Computed values

* gaseous ZrEtCl3⁺, doublet, cation of: trichloro(ethyl)zirconium: ωB97X-D3(BJ) Hirshfeld charge on the Zr atom 0.74 e, Hirshfeld charge on the ethyl ligand 0.45 e, Hirshfeld charge on each Cl atom -0.06 e, Hirshfeld spin population on the Zr atom 0.18, Hirshfeld spin population on the ethyl ligand 0.79, Hirshfeld spin population on each Cl atom 0.01
* amorphous gallium-zinc oxide (2:1 Ga:Zn), Ga atom (neighbours O at 1.85, 1.93, 1.93, 1.98 and 2.10 Å; nearest metal Ga at 2.83 Å; 5.07 Å from the defect) at an O vacancy holding one H (charge 0; as H on metal; the missing O was bonded to 2 Ga and 1 Zn; nearest metals Ga at 1.8 Å, Ga at 2.1 Å, Zn at 2.4 Å, Ga at 3.6 Å and Ga at 3.6 Å): HSE06 on r²SCAN geometries (remark: not checked against measurements; a learned potential made the glass; it may ionize in a larger cell; this method's Ga and In couplings were 30 to 70% too small in two measured radicals; the isotropic part lacks core polarization; this form is never the stable one in HSE06) isotropic ⁶⁹Ga hyperfine coupling 116 MHz, principal ⁶⁹Ga hyperfine value (smallest in size) 113 MHz, principal ⁶⁹Ga hyperfine value (middle in size) 114 MHz, principal ⁶⁹Ga hyperfine value (largest in size) 120 MHz
* AlMe2Cl adsorbed on bare anatase TiO2(001), coverage 0.78 per nm², reacted: split into AlCH3Cl (on O and Ti) and CH3 (on Ti), 1 Al-C bond opened: r²SCAN+rVV10 (remark: not checked against measurements; the real surface's reconstruction is left out; counts from the monomer, though the vapour can be largely dimers; other products may be lower) reactive adsorption energy from the gas (negative if exothermic) -4.09 eV
* the gas-phase reaction TiCl4(PMe3) → TiCl4 + PMe3: a collision-limit estimate on PBE0-D3(BJ) (remark: not checked against measurements) log10 of an upper bound on the high-pressure rate constant in s⁻¹ (200 °C) 8.4, log10 of an upper bound on the high-pressure rate constant in s⁻¹ (300 °C) 10.1, log10 of an upper bound on the high-pressure rate constant in s⁻¹ (400 °C) 11.3
* Ge(GeH3)2F-H oxidation at the Ge-H bond (Ge cluster model, oxidant: HO2⁻, solvent: water), explicit solvation by 3 extra waters, 1 molar etchant, oxidation in more than one elementary step: PBE0-D3(BJ)/SMD//B3LYP-D4 (remark: this method missed its lab check) Gibbs energy of the reactant complex relative to the separated reactants (25 °C) 14.4 kJ/mol, Gibbs energy of the intermediate relative to the separated reactants (adduct, 25 °C) -5.7 kJ/mol, Gibbs energy of the second transition state relative to the separated reactants (H-O forms, Ge-H breaks, O-O breaks and H transfer, 25 °C) 90.8 kJ/mol, Gibbs energy of the product complex relative to the separated reactants (25 °C) -373.0 kJ/mol
* amorphous InGaZnO4 surface bearing 6.9 OH groups per nm², bis(ethylcyclopentadienyl)ruthenium adsorbed on a full inhibitor layer of butanethiol (bound by BuSH + OH* → C4H9S* + H2O; 5.2 per nm²), less one molecule per cell,, supercell area of 1.16 nm²: transition-state theory on optB88-vdW//r²SCAN+rVV10 (remark: not checked against measurements; one patch of a glass that a learned potential made; the slab has a lower form; with estimated vibrations) Arrhenius activation energy of molecular desorption (250 °C) 0.87 eV, log10 of the rate constant of molecular desorption in s⁻¹ (150 °C) 7.8, log10 of the rate constant of molecular desorption in s⁻¹ (250 °C) 9.9, log10 of the rate constant of molecular desorption in s⁻¹ (350 °C) 11.2
* the gas-phase abstraction ScBr3 + H → ScBr2 + HBr: PBE0-D3(BJ)//ωB97X-D3(BJ) (remark: the same calculation in ωB97M-V missed its lab check on transition metals' reaction enthalpies) reaction enthalpy at 298 K 68.6 kJ/mol
* fluorinated monoclinic ZrO2(001), with 7.5 bridging F per nm², after adsorbing 1.9 HF per nm², removal of one surface atom as ZrF4(g), 1.07 nm² cell: rev-vdW-DF2//r²SCAN+rVV10 (remark: not checked against measurements; an upper bound) removal energy (at the easiest site found, with any ligands taken from the surface) 4.23 eV
* adsorbed SiHF3 on Si-terminated Mo5Si3(110): rev-vdW-DF2 (remark: this method missed its lab check on binding energies; some starts fell apart, so it may be short-lived) harmonic free energy of adsorption at 10 Pa (200 °C) 0.86 eV, harmonic free energy of adsorption at 10 Pa (300 °C) 1.08 eV, harmonic free energy of adsorption at 10 Pa (400 °C) 1.29 eV
* rutile O2Sn, niobium substitutional on tin (NbSn), charge +1, defect conc. 1E20 cm-3, w/o free-carrier scattering: HSE06 (partly with r²SCAN force constants) + T-matrix and Boltzmann transport (remark: the same calculation in r2SCAN missed its lab check on dopants that give free carriers; the change in the bonds probably reaches beyond the atoms calculated) mean phonon-defect scattering rate from the mass change alone (1.5 THz) 0.038 ns⁻¹, mean phonon-defect scattering rate from the mass change alone (2 THz) 0.14 ns⁻¹, mean phonon-defect scattering rate from the mass change alone (3 THz) 1.1 ns⁻¹, mean phonon-defect scattering rate from the mass change alone (4 THz) 6.9 ns⁻¹, mean phonon-defect scattering rate from the mass change alone (6 THz) 9.7 ns⁻¹, mean phonon-defect scattering rate from the mass change alone (8 THz) 5.5 ns⁻¹
* amorphous SiO2 surface bearing 4.1 OH groups per nm², reaction O-H* + MoCp2H2 → O-MoH(C5H5)2* + H2 (MoCp2H2 = bis(cyclopentadienyl)dihydridomolybdenum) at a full inhibitor layer of bis(dimethylamino)dimethylsilane (bound by SiMe2(NMe2)2 + H* → SiC4H12N* + C2H7N; 2.1 per nm²), less one molecule per cell,, 10 Pa gas pressure, 1.45 nm² cell: transition-state theory on r²SCAN+rVV10 (remark: not checked against measurements; a spectator ligand has slipped on or left its metal; includes a rearrangement of the surface; one patch of a glass that a learned potential made; the reference layer relaxed to a lower form; the slab has a lower form; with estimated vibrations) Arrhenius activation energy of the reaction from the adsorbed state (250 °C) 2.60 eV, log10 of the prefactor of the reaction from the adsorbed state in s⁻¹ (250 °C) 12.7, log10 of the rate constant of the reaction from the adsorbed state in s⁻¹ (250 °C) -12.4, log10 of the reverse rate constant in s⁻¹ (250 °C) -9.6, log10 of the reaction probability per collision (250 °C) -23.3
* monoclinic HfO2(-111) hydroxylated to 2.3 bridged and 2.3 terminal OH groups/nm², N atom (bonded to N and C; accepting an H bond from O) of intact adsorbed benzotriazole, surface coverage 0.76 nm⁻²: HSE06 ΔSCF on r²SCAN+rVV10 geometries (remark: its lab check passed, but had no case like this) core-level N 1s binding energy (from the vacuum level of the adsorbate-free surface, calibrated to one measured line) 405.03 eV